Crystal	System	Theory	Remark	Result
hydroxylated (-111) surface of monoclinic ZrO<sub>2</sub>, with 4.5 bridging OH groups per nm²	acetylacetone (enol) adsorbed, 10 Pa gas pressure, 1.33 nm² cell	transition-state theory on optB88-vdW//r²SCAN+rVV10	not checked against measurements	log10 of the equilibrium fractional coverage by the intact molecule, ignoring reactions (250 °C) -3.3
amorphous Al2O3 with 7.2 OH per nm²	HfCl4 adsorbed on a full inhibitor layer of bis(dimethylamino)dimethylsilane (bound by SiMe2(NMe2)2 + H* → SiC4H12N* + C2H7N; 1.8 per nm²), 1.11 nm² cell, gas at 10 Pa	transition-state theory on ωB97M-V//r²SCAN+rVV10	not checked against measurements; one patch of a glass that a learned potential made; the slab has a lower form; with estimated vibrations	log10 of the equilibrium fractional coverage by the intact molecule, ignoring reactions (250 °C) 0.0
clean W(110)	(cyclopentadienyl)tris(dimethylamido)hafnium adsorbed on a full inhibitor layer of trichloro(propyl)silane (bound by Si(nPr)Cl3 → SiC3H7* + 3 Cl*; 1.3 per nm²), less one molecule per cell,, 10 Pa gas pressure, 1.48 nm² cell	transition-state theory on r²SCAN+rVV10	not checked against measurements; the inhibitors move aside, over an unknown barrier; with estimated vibrations	log10 of the equilibrium fractional coverage by the intact molecule, ignoring reactions (250 °C) 0.0
dried amorphous SiO<sub>2</sub> surface exposing strained Si sites (free OH density 1.4 nm⁻²)	MoO2Cl2 adsorbed on a full inhibitor layer of aniline (bound by aniline → C6H6N* + H*; 1.4 per nm²), 10 Pa gas pressure, 1.45 nm² cell	transition-state theory on HSE06-D3(BJ)//r²SCAN+rVV10	not checked against measurements; one patch of a glass that a learned potential made; the slab has a lower form; with estimated vibrations	log10 of the equilibrium fractional coverage by the intact molecule, ignoring reactions (400 °C) -8.6